Compound & Space group & System & Theory & Remark & Result \\
\hline
MgHfSb$_2$O$_8$ & Cmmm & - & r²SCAN & - & density 6.80 g/cc; energy relative to competing phases 34 meV per atom; E$_{coh}$ per atom 5.37 eV atom⁻¹ \\
W2HCl5 & Cm & - & r2SCAN+U+rVV10 & - & V/N 22.5 Å3/atom \\
CuAuGaAlTe$_4$ & I$\bar{4}$ & temperature: 300 & derived from AMSET without the carriers' screening of phonons (r2SCAN's bands fitted to HSE06's, with spin-orbit coupling), and from the phonons' Boltzmann equation (r2SCAN) & - & maximum p-type thermoelectric figure of merit at 900 K (κ$_L$ scaled from 300 K) 2.27 \\
V6NiSi & Pm-3 & - & r²SCAN & - & net magnetic moment μ 0.35 Bohr magnetons per atom \\
Na$_3$Li$_2$Cu$_3$Ti$_4$O$_{12}$ & Cmcm & - & r2SCAN+U & - & B$_0$ 110 GPa \\
Si$_2$Te$_3$ (disilicon tritelluride) & P6$_3$/mmc & - & r2SCAN, for the best-conducting or the mean polarisation & above a zero of ε1 at 0.98 eV that is too damped to count & energy ħω_pl of the lowest plasma resonance (highest-conductivity or mean polarisation) 17.67 eV \\
NbWSi$_4$ & P4/mmm & - & r2SCAN, with independent particles & - & extinction coefficient κ of the film at a wavelength of 365 nm 2.39; film RI at 365 nm 4.01 \\
LiSrAlSb$_2$ & P3m1 & - & Meep, on r2SCAN with the gap of HSE06 & - & extinction ratio of the wire-grid polariser at a wavelength of 365 nm 50.7 dB; wire grid polarizer transmission (365 nm) 59 % \\